monoclinic Mn-Co-Pt-Ni compound Mn3Co2Pt3Ni4 in P2/m, monoclinic by PBEsol -> shortest center-to-vertex distance in the Pt coordination polyhedron 2.557 Å, maximum distance from Pt to its first-shell neighbors 2.663 Å
PtNb2S6 in C2/m by r²SCAN+D3(BJ) -> shortest center-to-vertex distance in the Pt coordination polyhedron 2.325 Å, maximum distance from Pt to its first-shell neighbors 2.332 Å
monoclinic Fe-Pt-Ni compound FePt3Ni8 in P2/m, monoclinic by PBEsol -> shortest center-to-vertex distance in the Pt coordination polyhedron 2.540 Å, maximum distance from Pt to its first-shell neighbors 2.556 Å
monoclinic Pd-Pt compound PdPt5 in C2/m, monoclinic by r2SCAN -> shortest center-to-vertex distance in the Pt coordination polyhedron 2.764 Å, maximum distance from Pt to its first-shell neighbors 2.812 Å